Simulation summary

Q: What does r2SCAN give for a (001) slab of Pd5HgSe (palladium mercury selenide) (space group P4/mmm)?
A: The r²SCAN adsorption energy of H is -0.80 eV, the r2SCAN Ead(CO) is -1.928 eV and the r²SCAN adsorption energy difference ΔE_H − ΔE_CO is 1.13 eV.

Task: estimate the r2SCAN result for sigma-AlTa2 (remark: −1.03 eV on another face).
Answer: r²SCAN adsorption energy of H -1.24 eV

Q: What does r2SCAN give for a (131) slab of CoIr5 intermetallic (space group Cmmm)?
A: The r²SCAN adsorption energy of H is -0.588 eV.

Task: estimate the r2SCAN result for the (001) surface of Hf2Ag (space group I4/mmm).
Answer: r²SCAN adsorption energy of H -0.71 eV

Q: What does r2SCAN give for the (10-10) surface of BaPt (space group P63/mmc)?
A: The r²SCAN adsorption energy of H is -0.465 eV, the r2SCAN Ead(CO) is -2.12 eV and the r²SCAN adsorption energy difference ΔE_H − ΔE_CO is 1.65 eV.

Task: estimate the r2SCAN result for the (101) surface of Ti13O22 (space group Cmce).
Answer: r²SCAN adsorption energy of H -0.12 eV

Q: What does r2SCAN give for a (0001) slab of Mn3Fe2Si3 (manganese iron silicide) (space group P63/mcm)?
A: The r²SCAN adsorption energy of H is -0.75 eV, the r²SCAN adsorption energy of S is -1.84 eV and the E_ads(H) − E_ads(S) (r2SCAN) is 1.09 eV.

Task: estimate the r2SCAN result for the gamma-Ag5Cd8(110) surface.
Answer: r²SCAN adsorption energy of H 0.19 eV, r²SCAN adsorption energy of S -1.09 eV and E_ads(H) − E_ads(S) (r2SCAN) 1.28 eV

Q: What does r2SCAN give for C3N4Zr8 (space group C2/m)?
A: The r²SCAN adsorption energy of H is -0.94 eV.

Q: What does r2SCAN give for NbMo4 intermetallic (space group C2/m)?
A: The r²SCAN adsorption energy of H is -1.00 eV, the r2SCAN Ead(OH) is -2.259 eV and the r²SCAN adsorption energy difference ΔE_H − ΔE_OH is 1.26 eV.

Q: What does r2SCAN give for the (111) surface of TiFeSb (space group F-43m)?
A: The r²SCAN adsorption energy of H is -1.09 eV, the r²SCAN adsorption energy of S is -3.80 eV and the E_ads(H) − E_ads(S) (r2SCAN) is 2.70 eV.

Task: estimate the r2SCAN result for the As3Ge2Si(20-1) surface (space group C2/m).
Answer: r²SCAN adsorption energy of H 1.51 eV, r²SCAN adsorption energy of N 1.81 eV and E_ads(H) − E_ads(N) (r2SCAN) -0.294 eV

Task: estimate the r2SCAN result for a (001) slab of Nb3Ag2 intermetallic (space group I4/mmm).
Answer: r²SCAN adsorption energy of H -0.44 eV, r²SCAN adsorption energy of Cl -1.69 eV and E_ads(H) − E_ads(Cl) (r2SCAN) 1.25 eV

Task: estimate the r2SCAN result for a (110) slab of Ti4NiC2 (titanium nickel carbide) (space group I4/mmm) (slab: large).
Answer: r²SCAN adsorption energy of H -0.802 eV

Q: What does r2SCAN give for a (110) slab of MnFe3Al4 intermetallic (space group I4/mmm) (slab: large)?
A: The r²SCAN adsorption energy of H is -0.482 eV, the r2SCAN Ead(CO) is -2.13 eV and the r²SCAN adsorption energy difference ΔE_H − ΔE_CO is 1.65 eV.

Task: estimate the r2SCAN result for the β-dimolybdenum nitride(001) surface.
Answer: r²SCAN adsorption energy of H -0.42 eV, r2SCAN Ead(OH) -0.988 eV and r²SCAN adsorption energy difference ΔE_H − ΔE_OH 0.56 eV